DFT results

intermediate in the aqueous cleavage of the Sn-O bond of Sn(CH3)2(OH)-OSn(OH)2CH3 (a cluster model of a tin-oxo resist) by HCl, 3 further explicit waters, etchant at 1 mol/L, its parts already together, a path on which the metal first binds the new group; at this point: with the bond whole and a new group other than water on the metal by B3LYP-D4/C-PCM => Sn-O distance (bond to the leaving group) 2.267 Å, Sn-Cl distance (new bond) 2.613 Å, angle between the new bond and the bond to the leaving group 170 degrees
homogeneous gas-phase protolytic reaction between SnCl4 and H2O2 producing Sn(OOH)Cl3 and HCl by ωB97X-D3(BJ) => Sn-O distance (new bond in the first product) 1.96 Å, Sn-O Mayer bond order (new bond in the first product) 0.97, Hirshfeld charge on the Sn in the first product 0.61 e, H-Cl distance (new bond in the second product) 1.28 Å, H-Cl Mayer bond order (new bond in the second product) 0.99
intermediate state in Sn-O bond cleavage by HCl(aq) in SnO2 modeled as the cluster Sn(OH)F2-OSn(OH)3, 3 further explicit waters, etchant at 1 mol/L, its parts already together, a path on which the metal first binds the new group; at this point: with the bond whole and a new group other than water on the metal by B3LYP-D4/C-PCM => Sn-O distance (bond to the leaving group) 2.117 Å, Sn-Cl distance (new bond) 2.411 Å, angle between the new bond and the bond to the leaving group 93 degrees